First-principles data

formula  space group  system  theory  remark  ²⁹Si a_iso [MHz]  ²⁹Si anisotropic HFCC A_aniso (A∥ = A_iso + 2A_aniso) [MHz]
diamond cubic Si  Fd-3m  N on Si's site next to Se on Si's site, charge 0, spin 1/2, about C3v symmetry, nucleus: Si with 1 N at 1.83 Å and 3 Si at 2.36 to 2.43 Å, 4.62 Å from the atom with the most spin, mean of 3 alike  HSE06 hybrid DFT  the cell is far too small for this state; sensitive to the k-mesh; rough, as it's sensitive to the k-mesh; the isotropic part lacks core polarization  -4.32  -1.11
3C-carborundum  -  substitutional Au on the Si site, 3C polytype, charge +2, spin 1/2, about C3v symmetry, nucleus: Si with 4 C at 1.87 to 1.88 Å, 1.88 Å from the atom with the most spin, mean of 3 alike  HSE06 hybrid DFT  the isotropic part lacks core polarization  20.6  0.23